* Si(110) surface with each topmost Si atom bonded to one H atom, etch step (*Si)(*SiH)2SiH + HCl(g) → (*SiH)2SiHCl + *SiH (HCl breaking the Si-Si back bond), 1.25 nm² supercell: transition-state theory on RPBE//r²SCAN+rVV10 (remark: r2SCAN+rVV10 missed its lab check on barriers) log10 reaction rate (s⁻¹ per free site, from gas, 1 Torr, 25 °C) -39.4, log10 reaction rate (s⁻¹ per free site, from gas, 1 Torr, 250 °C) -21.1, log10 reaction rate (s⁻¹ per free site, from gas, 1 Torr, 600 °C) -11.3
* the aqueous cleavage of the Sn-O bond of Sn(OH)3-OSn(OH)2CH3 (a cluster model of a tin-oxo resist) by acid hydrolysis with H3O⁺, 3 further explicit waters, etchant at 1 mol/L, hydrolysis: PBE0-D3(BJ)/SMD//B3LYP-D4 (remark: this method missed its lab check; includes the metal's uptake of water; the metal may hold too few waters; forms with a further bridge, which can be much lower, were left out) Gibbs energy change ΔG for forming the prereaction complex from the separated reactants at 25 °C -45.3 kJ/mol, ΔG‡ (Sn–O cleavage, 25 °C, vs. separated reactants) 4.4 kJ/mol, Gibbs energy ΔG of the post-reactive complex relative to the reactants at infinite separation (25 °C) -31.3 kJ/mol
* In₂O₃ in the amorphous phase, In atom (bonded to 5 O at 2.04 to 2.36 Å), defect-free, melt-quenched sample 3: LAK on r²SCAN geometries (remark: such values missed their lab check, which had only other elements; a learned potential made the glass) quadrupole coupling constant C_Q of ¹¹⁵In 84 MHz
* amorphous SiO₂ with 4.1×10¹⁴ OH/cm², reaction O-H* + Ru(cymene)(chd) → O-Ru(chd)(cymene·H)* (Ru(cymene)(chd) = (1,3-cyclohexadiene)(p-cymene)ruthenium) at a full inhibitor layer of acetic acid (bound by AcOH + OH* → C2H3O2* + H2O; 3.4 per nm²), less one molecule per cell,, 1.45 nm² slab cell, gas phase at 10 Pa: transition-state theory on optB88-vdW//r²SCAN+rVV10 (remark: not checked against measurements; an unconfirmed saddle; one patch of a glass that a learned potential made; the slab has a lower form; with estimated vibrations) log10 of the rate constant from the adsorbed state in s⁻¹ at 250 °C -4.2
* the gas-phase dissociation Ge(OH)(OiPr) → Ge(OH) + OiPr: PBE0-D3(BJ)//ωB97X-D3(BJ) (remark: not checked against measurements) bond dissociation energy D_0 3.89 eV
* gas-phase reaction MoF6 + SiH(NH2)3 → MoHF5 + SiF(NH2)3, second reactant: a molecular model of a hydride on nitride; surface modeled: silicon nitride: ωB97X-D3(BJ) reacting Mo-F bond length in reactant 1 1.82 Å, Mayer's bond order for the reacting molybdenum-fluorine bond in the first-listed reactant 0.97, atomic charge of Mo in the first reactant from Hirshfeld population analysis 1.15 e, internuclear distance of the reacting Si–H bond in the second reactant 1.49 Å, Mayer bond order of the reacting Si-H bond in the second reactant 0.95, Hirshfeld charge at the Si center of the second reactant 0.42 e
* inward hopping of H at the Al termination of Al₃Ti(110), θ_H = 1.4 atoms/nm², lowest surface minimum → lowest subsurface minimum ≤ 2.15 Å deep, tunneling excluded: r²SCAN+rVV10 + harmonic transition-state theory on rescaled rev-vdW-DF2 geometries and vibrations (remark: not checked against measurements) log₁₀ k (T = 200 °C, k in s⁻¹) 7.1, log₁₀ k (T = 300 °C, k in s⁻¹) 8.2, log₁₀ k (T = 400 °C, k in s⁻¹) 8.9
* β-Si₃N₄, H in an interstitial position, +1 charge state, 1 × 10²⁰ defects per cm³, excluding scattering by free carriers, isotropic average: PBEsol (partly with r²SCAN force constants) + T-matrix and Boltzmann transport (remark: the same calculation in r2SCAN missed its lab check on dopants that give free carriers; the defect's scattering is probably a little low; this method makes the pure crystal's conductivity far too high) κph at 300 K for a 20 nm phonon-boundary scattering length 21.4 W/(m·K), κph at 300 K for a 100 nm phonon-boundary scattering length 50.9 W/(m·K), κph at 300 K for a 1000 nm phonon-boundary scattering length 101 W/(m·K)
* single interstitial Li atom in a-Y₂Si₂O₇, total charge +1, EF halfway between the band edges, sample mean over cells with the metal at each cell's lowest-energy site: r²SCAN+rVV10 on r²SCAN geometries (remark: not checked against measurements; a learned potential made the glass; the glass settled further in some cells) E_sol (ref. bulk Li) -2.28 eV, solution energy with a gas-phase Li atom as reference -3.90 eV
* the gas-phase dissociation PhCF3 → C7H5F2 (SMILES F[C](F)c1ccccc1) + F, parent molecule: trifluoromethylbenzene: B2GP-PLYP-D3(BJ)//ωB97X-D3(BJ) (remark: not checked against measurements; spin-contaminated) bond dissociation energy D_0 5.15 eV
* amorphous Ga-Zn-O with Ga:Zn = 5:1, Ga atom (bonded to 5 O; 3.58 Å from the defect) at an O vacancy holding one H (charge -1; as H on metal; the missing O was bonded to 3 Ga; nearest metals Ga at 1.6 Å, Ga at 1.8 Å, Ga at 2.1 Å, Ga at 3.4 Å and Ga at 3.4 Å): LAK on r²SCAN geometries (remark: such values missed their lab check; a learned potential made the glass; metals trap two of the electrons, and in HSE06 such forms are almost never as stable as charge +1) NQCC C_Q for Ga-71 -13.6 MHz
* gas-phase dissociation YHEt2 → YEt2 + H: CCSD(T)//ωB97X-D3(BJ) (remark: not checked against measurements) bond dissociation energy D_0 3.14 eV